DFT results

amorphous In-Zn-O with In:Zn = 2:1, In atom (with a share of the trapped electrons; neighbours O at 2.12, 2.13, 2.16 and 2.47 Å; nearest metal In at 3.07 Å; 1.64 Å from the defect) at an O vacancy (charge 0; the missing O was bonded to 3 In; nearest metals In at 1.6 Å, In at 2.0 Å, In at 2.1 Å, Zn at 3.6 Å and Zn at 3.6 Å) | r2SCAN meta-GGA (remark: such values missed their lab check, which had only other elements; a learned potential made the glass; the sign means little, as η is near 1) | ¹¹⁵In quadrupolar coupling constant C_Q: -105 MHz | quadrupolar asymmetry: 0.84